Q: What does HSE06 give for tungsten interstitial migration in monoclinic zirconium oxide in P21/c, no. 14 (path: the lowest for long-range travel along one line, charge +2) (remark: a rival form or path lies close; not checked against measurements)?
A: The lowest principal value of the saddle's elastic dipole less the ground state's orientation average (positive if it expands the crystal) is 0.6 eV, the middle principal value of the saddle's elastic dipole less the ground state's orientation average (positive if it expands the crystal) is 10.2 eV and the highest principal value of the saddle's elastic dipole less the ground state's orientation average (positive if it expands the crystal) is 16.9 eV.

Task: estimate the r²SCAN+rVV10//rev-vdW-DF2 result for Ni(CH2CHCH2)(CH2CHCH) adsorbed on the Si-terminated NiSi2(111) surface (remark: the same calculation in rev-vdW-DF2 missed its lab check).
Answer: formation energy (against Ni(s), CH4(g) and H2(g)) 5.30 eV

Task: estimate the rev-vdW-DF2 result for BH2N(C(CH3)(NCH3))(CH3)* on Ru(10-11).
Answer: longest N-C bond length within the adsorbate 1.48 Å and C-C bond length within the adsorbate 1.51 Å

Task: estimate the LC-ωPBE-D3(BJ)/SMD//B3LYP-D4 result for the aqueous reaction of water with the SiGe model cluster GeH(SiH3)F-SiH3 that breaks the Ge–Si bond (associative pathway in pure water, 3 extra explicit H2O) (remark: this method missed its lab check).
Answer: Gibbs energy of the reactant complex relative to the separated reactants (25 °C) 18.7 kJ/mol, Gibbs energy of the first intermediate relative to the separated reactants (adduct, 25 °C) 14.5 kJ/mol, Gibbs energy of the second transition state relative to the separated reactants (Ge-Si breaks and H transfer, 25 °C) 169.2 kJ/mol, Gibbs energy of the second intermediate relative to the separated reactants (with the bond broken and a new group on the center, 25 °C) 169.7 kJ/mol, Gibbs energy of the third transition state relative to the separated reactants (2 H transfers, 25 °C) 165.4 kJ/mol and Gibbs energy of the product complex relative to the separated reactants (25 °C) -0.5 kJ/mol

Q: What does CCSD(T)-corrected RPA+rSE//r²SCAN+rVV10 give for HNMe2 adsorbed on α-quartz SiO2(0001) with 9.7 geminal silanols per nm² (molecularly adsorbed at 0.70 per nm²) (remark: this method missed its lab check)?
A: The adsorption energy (negative if bound) is -0.68 eV.

Q: What does transition-state theory on r²SCAN+rVV10 give for the reaction Si-N + NH3 → Si-NH2 + H-N of one molecule with one Si-N bond in Si2N2O (amorphous) (one representative bond, length 1.69 Å, reacting Si center with 1 O and 3 N neighbors, departing N with 3 Si at 90° and 156° relative to the bond) (remark: not checked against measurements; a learned potential made the glass; rough, as the saddle's unstable mode wasn't resolved; the attacked bond doesn't fully break; a higher saddle may lie on the way; no tunnelling or back reaction)?
A: The log10 of the prefactor in s⁻¹ (including the zero-point term, 25 °C) is 14.5, the log10 of the rate constant in s⁻¹ (once the molecule is beside the bond, 400 °C) is 2.2, the log10 of the rate per bond in s⁻¹ (in equilibrium with the gas at 1 bar, 400 °C) is -14.1, the log10 of the prefactor in s⁻¹ (including the zero-point term, 400 °C) is 13.5, the log10 of the rate constant in s⁻¹ (once the molecule is beside the bond, 900 °C) is 6.7 and the log10 of the rate per bond in s⁻¹ (in equilibrium with the gas at 1 bar, 900 °C) is -6.1.

Q: What does RPBE give for F segregated to the coincidence interface between Mo(110) and body-centered cubic Ta(110) (Γ = 1/0.63 atoms/nm², 9:8 interface supercell, twisted by 19.5°, Ta lattice strained 1.1% and 1.1%) (remark: not checked against measurements; an idealized interface, with no sites tried inside the Ta; an atom of the conductor has entered the other material; a lower, rearranged form isn't counted)?
A: The segregation energy from a substitutional site in bulk Mo (negative if bound) (most stable site) is -1.97 eV.

Q: What does r²SCAN+rVV10 give for a 3-atom Rh cluster on the β-Si3N4(10-10) surface with NH2 and NH groups at 4.5 and 4.5 per nm², respectively (energetically best arrangement flat on the substrate) (remark: may include a change of the surface itself; the flat form isn't level)?
A: The shortest Rh-Rh distance within the cluster is 2.37 Å, the shortest distance to a surface N atom is 2.12 Å, the net Bader charge on the cluster is -0.35 e, the net Hirshfeld spin moment on the cluster is 2.8 μB and the adhesion energy against the free cluster frozen in this shape (positive if bound) is 3.33 eV.

Task: estimate the scalar-relativistic Hartree-Fock result for an isolated neutral Ge–Mo atom pair (lowest electronic state found, relative to the separated-atom limit) (remark: not checked against measurements).
Answer: interaction energy (0.7 Å apart) 625.0 eV, interaction energy (0.8 Å apart) 378.1 eV, interaction energy (0.9 Å apart) 240.5 eV, interaction energy (1 Å apart) 156.9 eV, interaction energy (1.1 Å apart) 103.7 eV and interaction energy (1.2 Å apart) 68.87 eV

Q: What does r²SCAN on HSE06 geometries give for an iron–aluminum defect pair (Fe_i–Al_Si) in diamond cubic silicon (charge +1, spin 2, about Cs symmetry, nucleus: Fe with 1 Al at 2.45 Å and 9 Si at 2.47 to 2.90 Å, part of the defect and with the most spin) (remark: transition-metal guests' couplings missed their lab check; the orbital term is left out, and may be large)?
A: The isotropic ⁵⁷Fe hyperfine coupling a is -8.29 MHz and the axial ⁵⁷Fe hyperfine coupling b (A∥ = a + 2b) is -1.44 MHz.

Task: estimate the RPBE result for the hcp Ru(0001) / 11 atomic planes of Ta-terminated WC-type TaN(0001) / hcp Ru(0001) junction (layers given from bottom to top, coincidence supercell of 16:13:16 surface cells, strain ≤ 1.4%, close-packed directions rotated by 14° then 14° from one crystal to the next) (remark: the same calculation in r2SCAN missed its lab check; an idealized interface).
Answer: work of adhesion (between the TaN and the upper Ru) 4.82 J/m²

Q: What does r²SCAN+rVV10 give for atomic Cl adsorbed on fluorinated α-Al2O3(0001), with 15.3 bridging F per nm² (surface coverage 0.73 /nm²)?
A: The deformation energy of the surface is 0.00 eV, the interaction energy of the deformed adsorbate and surface is -0.14 eV, the nonlocal dispersion term of the adsorption energy is -0.09 eV and the zero-point energy change on adsorption is 0.01 eV.

Task: estimate the LAK result for an extra O atom at an interstitial site in an m-ZrO2(010) stack between TiN(001) electrodes that already holds 5.5 more O per nm² (m-ZrO2, interface 1, distance to outer electrode plane 4.3 Å, defect density 9.2×10¹³/cm²) (remark: one site in one model; the defect moves or rebonds away from this site; includes a wider rearrangement of the stack; only one void was searched; not checked against measurements).
Answer: formation energy at the electrode's Fermi level (against O2 molecules) -1.44 eV

Task: estimate the B2GP-PLYP-D3(BJ)//ωB97X-D3(BJ) result for the gas-phase dissociative ionization e⁻ + 1,3-C4F6 → C2F3⁺ + C2F3 + 2 e⁻ (parent molecule: hexafluoro-1,3-butadiene) (remark: this method's mean absolute error is over its lab check's limit; a ground state's spin is unsure).
Answer: thermochemical threshold energy at 0 K 15.39 eV

Q: What does B3LYP-D4/C-PCM give for the transition state in the aqueous cleavage of the Si-Si bond of Si(SiH3)2(OH)-SiH3 (a cluster model of silicon) by HF (no further explicit waters, etchant at 1 mol/L, direct path with no adduct; at this point: Si-F forms, Si-Si breaks and H transfer)?
A: The Si-Si distance (bond to the leaving group) is 2.659 Å, the magnitude of the imaginary frequency is 1059 cm-1, the Si-F distance (forming bond) is 2.449 Å and the angle between the forming bond and the bond to the leaving group is 72 degrees.

Task: estimate the ωB97M-V/SMD//B3LYP-D4 result for the first transition state in the aqueous cleavage of the Si-N bond of Si(OPO(OH)2)(OH)2-NHSiH3 (a cluster model of nitride in phosphoric acid) by H3PO4 (3 further explicit waters, etchant at 1 mol/L, associative path; at this point: Si-O forms and 2 H transfers).
Answer: Si-N Wiberg bond order (bond to the leaving group) 0.54, intrinsic atomic orbital charge on the central Si 1.89 e, intrinsic atomic orbital charge on the leaving N -0.95 e and Si-O Wiberg bond order (forming bond) 0.17

Q: What does r²SCAN give for Ru on Ta's site in Ta in P42/mnm (the lowest of the inequivalent sites)?
A: The Bader charge of Ru is -1.72 e, the magnetic moment of Ru is 0.0 μB, the relaxation volume is -5.3 Å³ and the shortest Ru-Ta distance is 2.67 Å.

Task: estimate the r²SCAN result for Zn-Zr co-doped wurtzite Al0.75Sc0.25N with 2.08% Zn and 2.08% Zr on the cation sites (unstressed, disorder represented by a single Al34Sc12ZrZnN48 quasirandom cell) (remark: not checked against measurements).
Answer: lattice constant a 3.236 Å and lattice constant c 5.029 Å

Q: What does PBE0-D3(BJ) on r²SCAN+rVV10 geometries give for the reaction Si-CH3 + H2 → Si-H + CH4 of one molecule with one Si-CH3 bond in porous carbon-doped oxide (SiCOH) with a methyl-to-silicon ratio of 2:3 (Si27C18O45H54 supercell) (for one representative 1.83 Å Si–C bond, attacked Si coordinated by 3 O and 1 C, leaving C by 3 H and 1 Si, at 110°, 110° and 112° to the breaking bond) (remark: the glass is a bond-switching model)?
A: The theoretical gap of the cell at Γ (before the molecule comes) is 7.82 eV, the theoretical gap of the cell at Γ (with the molecule beside it, before it reacts) is 7.86 eV, the theoretical gap of the cell at Γ (at the transition state) is 6.41 eV and the theoretical gap of the cell at Γ (in the product) is 7.87 eV.

Q: What does r²SCAN+rVV10//rev-vdW-DF2 give for C2H5* dissociation into CH3* and CH2* on Pt(111) (remark: not checked against measurements)?
A: The reaction energy (each species adsorbed separately) is 0.13 eV.

Q: What does transition-state theory on rev-vdW-DF2 on r²SCAN+rVV10 geometries give for one Cl2 molecule in Si32C16O48H32 model of organosilicate glass (SiCOH) in which one bridge in four is CH2 (remark: not checked against measurements; the glass is a bond-switching model; may hold only below about 10^4 Pa; for the intact gas, which may also react with the glass; may be too low, as a cell with no path isn't counted; uncertain by an order of magnitude or more; a real film may be far more permeable; in some cells one of the path's saddles is unconfirmed, so the barrier may be too low)?
A: The log10 of the permeability in mol/(m s Pa) (dilute gas, 25 °C, median over 2 cells) is -55.7.

Task: estimate the transition-state theory on r²SCAN+rVV10 with PBEsol's prefactor result for a single Rh adatom at a B-type step on Rh(111) with 50% Ru in the edge row, at every other site (remark: this method missed its lab check on barriers; the program warned about an electronic state; the slab's magnetism may be an artefact; the added element's arrangement is assumed).
Answer: rate per path of descending the step by a hop (25 °C) 2.6e+07 s⁻¹, rate per path of descending the step by a hop (100 °C) 2.4e+08 s⁻¹, rate per path of descending the step by a hop (250 °C) 3.1e+09 s⁻¹ and rate per path of descending the step by a hop (400 °C) 1.3e+10 s⁻¹

Q: What does ωB97M-V//r²SCAN+rVV10 give for HfCl4 on fluorinated anatase-phase TiO2(101) with terminal and bridging F densities of 5.2 and 5.2 nm⁻² (molecularly adsorbed at 0.86 per nm²) (remark: not checked against measurements)?
A: The adsorption energy (negative if bound) is -0.57 eV.

Task: estimate the r²SCAN result for a Ga dangling bond (backed by three N) near the interface of SiO2 on the polar faces of Al0.25Ga0.75N (0.6 Å into the Al0.25Ga0.75N from interface 1, the metal face, (0001), of Al0.25Ga0.75N against SiO2, total charge +1, reaction: Ga-H + H on an anion → bare Ga + H2) (remark: one path at one site in one model; not checked against measurements).
Answer: energy of the transition state relative to the neutral dangling bond alone, H2 in the gas and a hole at the valence edge of Al0.25Ga0.75N -2.13 eV and energy of the final state relative to the neutral dangling bond alone, H2 in the gas and a hole at the valence edge of Al0.25Ga0.75N -2.34 eV